Simulation summary

According to RPBE, Ta substituting for Ni at the Σ3 (112)[1-10] symmetric tilt grain boundary in NiAl with the CsCl structure (one impurity atom per 0.80 nm²) (remark: not checked against measurements) has a free-surface minus interface segregation energy per solute atom (Rice-Wang, negative = embrittling), with the solute at its as-cleaved surface site of 0.31 eV.
According to optB88-vdW//r²SCAN+rVV10, the reaction [C6H5O]* + MoCl5 → Cl* + [C6H5O]MoCl4* at a full inhibitor layer of phenol (bound by phenol → C6H5O* + ½ H2; 2.6 per nm²) on bare Mo(110) (1.54 nm² cell) (remark: not checked against measurements; the adsorbed precursor is ionized, so this holds only at about one per cell) has an Ea from the adsorbed state of 0.91 eV.
According to rev-vdW-DF2, adsorbed TMA on the clean TiC (100) facet (not dissociated, surface concentration 0.82E14 cm-2) has a d_min(Al_ads-C_surf) of 2.08 Å.
At the binary-encounter-Bethe (BEB) theory on Hartree-Fock orbitals with an ωB97M-V threshold level, gaseous Sb(SiMe3)3 (name: tris(trimethylsilyl)antimony) (remark: not checked against measurements) shows a maximum total electron-impact ionization cross section of 40.9 Å² and an electron energy at which the ionization cross section peaks of 66 eV.
According to rev-vdW-DF2//r²SCAN+rVV10, the reaction GeH2* → Ge* + H2(g) (elimination from an adsorbed fragment; the group's H leaves with one of its own H atoms) bridging neighbouring atoms of two dimers in one row (Si and Si) on otherwise unpassivated Si(001)-(2×1) (surface cell area 2.36 nm²) (remark: not checked against measurements; a state with two lone dangling bonds may have a lower, spin-polarized form) has an activation energy of 1.58 eV and a reverse activation energy from the adsorbed products of 0.59 eV.
At the rev-vdW-DF2 level, the surface reaction CH2CO_ads → CH2_ads + CO_ads over W(110) (remark: this method missed its lab check) shows an activation barrier relative to the adsorbed reactant of 0.72 eV and an apparent activation barrier, referenced to the gas-phase reactant of -2.27 eV.
At the r²SCAN-D4/SMD//B3LYP-D4 level, the aqueous cleavage of the Si-C bond of Si(OH)3-C(SiH3)3 (a cluster model of SiC or SiCO) by water (3 further explicit waters, in pure water, an alternative to the lowest path found, associative path) (remark: this method missed its lab check) shows a largest free energy barrier at 25 °C measured from the reactants or any preceding minimum of 110.1 kJ/mol.
At the r²SCAN-D4/SMD//B3LYP-D4 with no outer waters and a literature proton hydration energy level, the aqueous equilibrium [Zn(C4H5O6)(H2O)4]⁺ + H2O ⇌ [Zn(C4H4O6)(H2O)5] + H⁺ (ligand, in any protonation state: L-tartrate) (remark: the same calculation in ωB97M-V/SMD missed its lab check; the method's mean absolute error on like measurements is 4.0 log units) shows an acid dissociation constant (pKa) at 25 °C of 0.5.
According to transition-state theory on r²SCAN-D4//PBE0-D3(BJ), the gas-phase reaction SiH2Cl2 + HF → SiHFCl2 + H2 (remark: not checked against measurements; the barrier from the reactants' complex may be much higher) has a log10 of the rate per molecule in s⁻¹ at a co-reactant partial pressure of 100 Pa and 200 °C of -8.4, a log10 of the rate per molecule in s⁻¹ at a co-reactant partial pressure of 100 Pa and 300 °C of -6.4 and a log10 of the rate per molecule in s⁻¹ at a co-reactant partial pressure of 100 Pa and 400 °C of -4.9.
According to transition-state theory on optB88-vdW//r²SCAN+rVV10, the reaction [CH3O]* + Ru(EtCp)(dmpd) → dmpd* + [CH3O]Ru(EtCp) (Ru(EtCp)(dmpd) = (2,4-dimethylpentadienyl)(ethylcyclopentadienyl)ruthenium) at a full inhibitor layer of trimethoxy(propyl)silane (bound by Si(nPr)(OMe)3 → SiC5H13O2* + CH3O*; 1.7 per nm²), less one molecule per cell, on bare (100) face of TiN (supercell area 1.78 nm², p_gas = 10 Pa) (remark: not checked against measurements; from a constrained structure, not a true saddle; its electronic state is in doubt; with estimated vibrations) has a kB T² d ln k/dT for the reaction from the adsorbed state at 250 °C of 2.23 eV, a log10 k_fwd (k_fwd in s⁻¹, adsorbed reactant) at 250 °C of -7.9 and a log10 of the probability of reaction per gas-surface collision at 250 °C of -19.1.
At the r²SCAN+rVV10 level, a free-standing α-Al2O3(11-20) slab (corundum, R-3c) with 6 cation layers (orientation given for a 4.8 × 4.8 × 13.0 Å bulk cell, each surface carrying 4 adsorbed H2O per 36 Å²) (remark: not checked against measurements) shows a total energy referenced to the bulk alpha phase (corundum structure, R-3c) and isolated H2O molecules (T = 0 K) of -90.7 meV per cation.
According to HSE06 on r²SCAN geometries, the Shockley partial of 90° character in C (space group #227) (Burgers vector 1/6⟨112⟩, line along ⟨110⟩, glide plane (111), core structure: glide set, with the single-period reconstruction, dipole array with cores 12 Å apart) (remark: this method missed its lab check) has an energy of the highest occupied state above the bulk valence band maximum, for a bulk band gap of 5.29 eV of 0.03 eV and a lowest unoccupied level relative to the bulk VBM (bulk band gap 5.29 eV) of 4.73 eV.
According to r²SCAN on r²SCAN+rVV10 geometries, a C atom (bonded to 2 H, O and C; one of 4 alike) of intact adsorbed Si(OEt)4 on am-InGaZnO4 with a surface OH concentration of 6.9 per nm² (coverage = 0.86/nm2) (remark: one small patch, and a learned potential made the glass; the surface is metastable, as it has a lower form; partly dissociated, with a bond stretched by over 18%; a bond of the surface opens) has a net Bader charge of the carbon atom in the ground state of 0.52 e, a QTAIM charge of C in the presence of the core hole, including the hole's charge of -0.56 e, a ΔN_Bader of the adsorbate (core-hole state minus ground state, overestimates charge transfer) of 0.09 and a range of initial-state C 1s core-level shifts among like atoms (max − min) of 0.18 eV.
At the r²SCAN+rVV10 level, brookite TiO2 with 4 Ga for Ti and 2 O vacancies in 8 formula units (most stable arrangement identified, cell fully relaxed at 0 GPa) (remark: this method missed its lab check; the rutile cell is probably only metastable; these methods wrongly put other TiO2 phases below rutile; the brookite cell's phonons weren't tested) shows an energy difference ΔE relative to the rutile structure of -121.1 meV per formula unit.
At the DFT (r2SCAN) level, Bi impurity at the Σ5 (210)[001] symmetric tilt grain boundary in face-centered cubic Al (replacing the least crowded aluminum atom, one solute atom for every 0.89 nm²) (remark: this method missed its lab check) shows an E_seg relative to a substitutional site in bulk Al (negative if bound) of -1.40 eV.
According to LAK on r²SCAN geometries, a Ga atom (bonded to 4 O; 3.20 Å from the defect) at interstitial H (charge -1; as H on metal; nearest metals In at 1.7 Å, Zn at 2.8 Å, In at 3.1 Å, Ga at 3.2 Å and Ga at 3.2 Å) in amorphous mixed oxide of indium, gallium and zinc in the atomic proportions 3:2:1 (remark: such values missed their lab check; a learned potential made the glass; usually not the lowest form at this charge) has a ⁷¹Ga NMR quadrupolar coupling parameter C_Q of 16.2 MHz.
At the LAK with a full core hole on r²SCAN geometries level, an O atom (neighbours Zn at 1.97 Å (which has 4 O), Zn at 1.99 Å (4 O), Zn at 2.01 Å (5 O), Zn at 2.02 Å (4 O)) in amorphous InZnO_x (In/Zn = 1/3) (non-defective cell, melt-quench realization 3, spectrum broadened by 1 eV, photon energies calibrated using the experimental ZnO peak) (remark: such values missed their lab check; a learned potential made the glass) shows an onset energy of the oxygen K-edge NEXAFS spectrum at the 0.25 Mb level of 531.42 eV, an intensity-weighted mean energy of the O K-edge absorption (528–548 eV) of 538.71 eV, a position of the 1st of 4 absorption peaks at the O K edge of 532.9 eV, an O K-edge NEXAFS peak energy (2nd peak out of 4) of 537.4 eV, an oxygen K-edge NEXAFS peak position (3rd peak out of 4) of 543.1 eV and an oxygen K-edge absorption peak energy (4th of 4 peaks) of 547.1 eV.
According to rev-vdW-DF2 on r²SCAN+rVV10 geometries, lone molybdenum adatom on suspended monolayer 1H-WSe2 with a tungsten monovacancy (remark: the same calculation in r2SCAN+rVV10 missed its lab check) has a −ΔE_ads at the most stable site, relative to the free atom of 12.41 eV, a relative energy of the permeation transition state (reference: isolated atom) of -4.16 eV, a relative energy of the deepest site (zero: adatom on pristine sheet) of -11.58 eV and a transition-state energy for passing through the sheet, relative to an adatom on the pristine sheet of -3.33 eV.
At the HSE06-D3(BJ)//r²SCAN+rVV10 level, the reaction O-H* + Zr(NEtMe)4 → O-Zr(NEtMe)3* + HNEtMe (first ligand exchange) on α-cristobalite SiO2(101) with single silanols (one OH per surface Si) at 4.9 per nm² (surface cell area 1.63 nm²) (remark: r2SCAN+rVV10 missed its lab check on barriers; no saddle was found; other bonds change too) shows an overall kinetic barrier for reaction and desorption (largest cumulative climb between any state and a later one) of 0.26 eV.
According to r²SCAN ΔSCF on r²SCAN+rVV10 geometries, a surface Hf atom (bonded to 6 O, and to Xe of the adsorbate; 1.9 Å below the adsorbate-free surface's top heavy atom) beside reacted XeF2 (split into Xe (on Hf) and 2 × F (on Hf)) on hydroxylated m-HfO2(-111) with terminal and bridging OH coverages of 2.3 and 2.3 nm⁻² (coverage = 0.76/nm2) (remark: its lab check passed, but had no case like this; other products may be lower; less sure for a transition metal in a compound) has a Hf 4f7/2 core-level shift with respect to the substrate line of 0.06 eV, a Hf 4f7/2 initial-state shift vs. the substrate line of -0.02 eV and a final-state relaxation term in BE(Hf 4f7/2) − BE(substrate Hf 4f7/2) of 0.08 eV.
According to PBEsol on HSE06 geometries, the point defect As_Ga in ZB GaAs (charge +1, spin 1/2, about Td symmetry, nucleus: Ga with 4 As at 2.44 to 2.47 Å, 2.47 Å from the atom with the most spin, mean of 12 alike) (remark: the isotropic part lacks core polarization) has a ⁶⁹Ga isotropic hyperfine coupling of -5.50 MHz and an anisotropic part (A∥ − a_iso)/2 of the ⁶⁹Ga hyperfine interaction of 0.70 MHz.
According to harmonic transition-state theory on rev-vdW-DF2, the reaction Ti(N(CH3)2)Cl* → Ti(N(CH3)2)* + Cl* on Al-terminated γ-TiAl(110) (remark: this method missed its lab check on barriers) has a log10 kf(200 °C) in s⁻¹ of 1.9, a log10 kf(300 °C) in s⁻¹ of 3.7, a log10 kf(400 °C) in s⁻¹ of 5.0 and a log10 of the reverse rate constant in s⁻¹ at 300 °C, per site at unit coverages of 12.5.
At the DFT (r2SCAN) level, Ce:HfO2 in the monoclinic P21/c structure at 6.25% cation substitution, the dopants filling consecutive adjacent cation planes normal to the polar phase's c axis (relaxed lattice, Hf30Ce2O64 simulation cell) shows a mean static dielectric constant at fixed strain of 18.6, a lowest eigenvalue of the clamped static dielectric tensor of 15.5, a second-largest principal static permittivity at constant strain of 19.2 and a highest principal component of the static clamped-strain permittivity of 21.0.
According to HSE06 (relaxed in HSE06), amorphous indium gallium oxide (In:Ga = 2:1 in atomic ratio) with interstitial oxygen (site optimized at q = 0 to a peroxide unit, with In neighbors 2.10 and 2.12 Å from one O and 2.27 and 2.33 Å from the other) (remark: a learned potential made the glass; not checked against measurements, and a related check on crystals missed; the RPA puts such levels lower in energy; one site in one model) has an Ec − ε(0/2−) of 0.82 eV.
At the DFT (PBEsol) level, rutile TiO2 ((110) film strained 50% of the way to the lattice of RhO2, space group Cmm2, the ideal rutile cell's axes a ≤ b) (remark: the same calculation in PBEsol on the r2SCAN+rVV10 structure missed its lab check) shows an optical dielectric constant along the a axis of 7.43, a clamped-ion permittivity along the b axis of 7.43 and an ε∞ along c of 8.40.
At the RPBE + transition-state theory with a kT/h prefactor level, regular Ga-O bond near the a-Al2O3/a-In3GaZn2O8 interface (0.4 Å into the amorphous Al2O3 from interface 1, total charge 0, reaction: Ga-O + H2 → Ga-H + H-O) (remark: one path at one site in one model; not checked against measurements) shows a log10(kf/s⁻¹) with zero-point energy correction at 125 °C of -5.7 and a log10(kf/s⁻¹) with zero-point energy correction at 400 °C of 2.2.
According to LAK on r²SCAN geometries, an O atom (bonded to 2 Ga and 1 Zn; 3.22 Å from the defect) at interstitial H (charge +1; as a hydroxyl; nearest metals Ga at 2.4 Å, In at 2.6 Å, In at 2.6 Å, Zn at 2.7 Å and Zn at 2.9 Å) in amorphous mixed oxide of indium, gallium and zinc in the atomic proportions 1:3:6 (remark: such values missed their lab check; a learned potential made the glass) has an oxygen-17 quadrupolar coupling C_Q of 4.62 MHz.
At the DFT (r2SCAN) level, indium and niobium co-doped o-HfO2 (Pbcn), dopant contents 12.5% In and 12.5% Nb of cation sites (zero stress, one Hf24In4Nb4O64 special quasirandom structure (SQS)) (remark: not checked against measurements) shows a calculated band-gap energy (counting any defect levels) of 3.9 eV.
At the HSE06 ΔSCF level, a Si atom (bonded to 1 H at 1.51 Å, 1 O at 1.64 Å and 2 Si at 2.34 Å; bonded to the added H; 1.3 Å into the Si from the interface) at a regular Si-Si bond with added 2 H (charge 0; 1.3 Å into the Si from the interface) in a stack of nitrided SiO2 on Si(001) (remark: atoms' shifts narrowly missed their lab check; one small model of the interface; the frozen core made Si's shifts 12% too large in test molecules) shows a XPS binding-energy shift of Si 2p from the same atom's defect-free value of 0.14 eV.
At the hybrid DFT (HSE06) level, the polar Pca2₁ phase of ZrO2 with 6.25 cat.% La and compensating vacancies on 1.56% of O sites, the La filling adjacent cation planes perpendicular to b in turn (relaxed lattice, Zr30La2O63 simulation cell) shows a mean static dielectric constant at fixed strain of 26.8, an ε11^S (static, a = long axis) of 22.5, a constant-strain static dielectric constant, b-axis component of 28.2 and a static dielectric tensor component ε33 at fixed strain, with 3 along the polar axis c of 29.7.
At the DLPNO-CCSD(T)/CBS//B3LYP-D4 plus ωB97M-V/SMD solvation level, the aqueous cleavage of the Si-C bond of Si(OH)3-C2H5 (a cluster model of a low-k film, as made or after a plasma) by HF (plus 3 explicit H2O, etchant conc. 1 M, proceeding associatively) (remark: this method missed its lab check) shows a largest free energy barrier at 25 °C measured from the reactants or any preceding minimum of 171.3 kJ/mol and a decadic logarithm of the Eyring–Polanyi rate per bond in s⁻¹ at 25 °C with etchant at 1 mol dm⁻³ of -17.2.
According to r²SCAN+rVV10//rev-vdW-DF2, the surface reaction CH3N(CH3)CHCN(CH3)CH3(ads) + O(ads) → CH3N(CH2)CHCN(CH3)CH3(ads) + OH(ads) on Co(0001) (remark: not checked against measurements) has a reaction energy for separately adsorbed reactants and products of 0.02 eV.